ωB97M-V//r2SCAN+rVV10 gives the reaction In(N2H4)* + N2H4(g) → In(N2H4)2* at a top In atom (originally bonded to 6 F) on (01-12) surface of InF3 (surface unit cell of 1.17 nm²) (remark: not checked against measurements; a state may be metastable) a reaction energy of the ligand's uptake of -1.35 eV.